Calculated properties

[HSE06] Cd₂Mg₂SSe₃ (P3m1), +1% biaxial strain in the (11-20) plane: calculated lowest direct band-gap energy E_dir = 2.185 eV
[HSE06] AgSc2AsSe2 (I-4m2): E_f = -1.15 eV atom⁻¹